* CrB-type VB (Cmcm): DFT-r2SCAN shear modulus 247 GPa, Young's modulus 577 GPa